Formula, Symmetry, System, Theory, Remark, Result
BaAu₂AlSn, P4/nmm, -, r²SCAN, -, mean atomic volume 24.4 Å^3/atom
Ca5Al4, C2/m, "Sn substituting for Al (next to 1 Al), 1 in 16", GGA-PBEsol, -, density of electronic states g(E) within roughly 0.4 eV on either side of the Fermi level 0.734 states/eV per atom
Tl2GeF6, P-3m1, "(11-20) surface, 11.6 Å film", N12, doubtful: it includes the strain energy of another functional's geometry, surface energy 0.12 J/m²
Y₃In₃Se₅S, Cm, -, PET-OMat-S (machine-learned potential), -, "Hill shear modulus 16.08 GPa; Young's modulus E in the Hill approximation 41.55 GPa; max. Γ phonon freq. (computed cell) 223.2 1/cm; E_mix (ref. YInSe₂ and YInS₂, both R3m) 0.138 meV atom⁻¹; Poisson's ratio νH in the Hill approximation 0.292; longitudinal wave velocity of the polycrystalline aggregate 3.308 km/s"
Ga₆AsN₅, P31m, -, HSE, -, calculated energy gap 2.11 eV
SrMgCu₂Si₂, P3̄m1, "neutral antisite Cu on the Si sublattice, 24-atom cell, μi = μi(pure element)", GGA-PBEsol, -, E_f 0.79 eV
MnCo2PtNi4, P-4m2, -, GGA-PBEsol, -, mean atomic volume 11.2 Å^3/atom
Mn₄CoAl₅, P4/mmm, "(1 1 0)-oriented surface, 7.8 Å slab", r²SCAN, -, vacuum work function 4.63 eV
TaRh3, P63/mmc, "(0001) surface, 19.9 Å film", r²SCAN, -, surface energy 2.60 J/m²
TaVMo₆, P4/mmm, "Hf at the Ta position, site fraction 1/4", r²SCAN-L, -, density of electronic states g(E) within roughly 0.4 eV on either side of the Fermi level 0.566 states/eV per atom
MgCd₃STe₃, R3m, "neutral missing Cd atom (next to 1 S and 3 Te), 32-atom cell, μi = μi(pure element)", GGA-PBEsol, -, E_f 2.65 eV
NaAlSe₂, I4̄2d, "(1 1 0)-oriented surface, 4.7 Å slab", revTPSS, -, electron affinity χ 2.56 eV
VNi₆Ge₆, P6/mmm, -, GGA-PBEsol, -, formation energy per atom -0.32 eV atom⁻¹
ordered Mg₀.₅Zn₀.₅O, C222, "neutral missing Mg atom (site 2 of 2), 24-atom cell, μi = μi(pure element)", GGA-PBEsol, -, E_f 8.11 eV
Cs2PdSe2, Pbam, -, HISS, -, effective mass of electrons 0.66 m₀
Sc₃In₃AlN₇, R3m, "neutral antisite Sc on the In sublattice (site 2 of 3), 42-atom host supercell", DSH, -, calculated maximum bandgap in the neighbourhood of the Fermi energy 2.612 eV; calculated E_gap (HOMO-LUMO) 2.612 eV
LiBa₄Ta₃O₁₂, Im3̄m, "neutral antisite Li on the Ta sublattice, 40-atom host supercell", r²SCAN+D3(BJ)-ATM, -, net spin magnetisation per cell 4 μ_B; highest spin moment of any atom 0.843 μ_B
Al₄ZrTiO₁₀, Amm2, "neutral missing Al atom (site 1 of 2), 48-atom cell, μi = μi(pure element)", GGA-PBEsol, -, E_f 12.44 eV
Ba₂Ca₂As₂O, I4/mmm, "neutral antisite Ca on the Ba sublattice, 35-atom cell, μi = μi(pure element)", HSE, doubtful: it includes the strain energy of another functional's geometry, E_f 0.23 eV
RuTlTeO₆, P312, "neutral He at an interstitial site, 27-atom host supercell", BEEF-vdW, -, density of electronic states g(E) within roughly 0.4 eV on either side of the Fermi level 0.370 states/eV per atom; spin polarisation near the Fermi level -24.88 %; net spin magnetisation per cell 3.719 μ_B; highest spin moment of any atom 1.078 μ_B
TiTa₂Ge₃Si₃, C2, "(0 0 1)-oriented surface, 13.3 Å slab", LDA, doubtful: it includes the strain energy of another functional's geometry, surface energy 2.50 J/m²
RuAl₂, I4/mmm, "Mg at the Al position, site fraction 1/18", GGA-PBEsol, -, substitutional energy 1.04 eV
SrAu₆Ga₂, C2/m, "neutral missing Sr atom, 36-atom cell, μi = μi(pure element)", HSE, doubtful: it includes the strain energy of another functional's geometry, E_f 3.47 eV
Au₅Cu₃, P4/mmm, -, v2-sregTM, -, density of electronic states g(E) within roughly 0.2 eV on either side of the Fermi level 0.300 states/eV per atom